r2SCAN with HSE06 band edges gives a N interstitial in A-La₂O₃ (at the defect's most favorable μ limit) (remark: further charges may be stable) a formation energy (charge +3, Fermi level at VBM) of -0.38 eV, a formation energy (charge +2, Fermi level at VBM) of 0.75 eV, a formation energy (charge +1, Fermi level at VBM) of 2.40 eV, a formation energy (charge 0, Fermi level at VBM) of 4.54 eV, a formation energy (charge -1, Fermi level at VBM) of 7.00 eV and a formation energy (charge -2, Fermi level at VBM) of 10.88 eV.